First-principles data

We ran r2SCAN+rVV10 on Sn2 supported on trimethylsilylated α-cristobalite SiO$_{2}$(101) with OSiMe3 and OH surface densities of 2.4 and 2.4 nm⁻², respectively (minimum-energy configuration found, non-reacted with the surface) (remark: this method missed its lab check; may include a change of the surface itself; an atom lies within the surface) and found that its E$_{b}$/n relative to isolated gas-phase atoms (positive = bound) is 1.57 eV.